crystal; symmetry; case; functional; remark; net magnetization [μB/atom]
hcp Co; No. 194; (0001)-oriented surface, 10.1 Å film; DFT (r2SCAN); -; 1.82
AgNi; No. 187; -; DFT (r2SCAN); doubtful; 0.17
Mn2NiZn; P4/mmm; -; DFT (PBEsol); -; 1.96
CoAuIn2; Cmmm; -; DFT (r2SCAN); doubtful; 0.38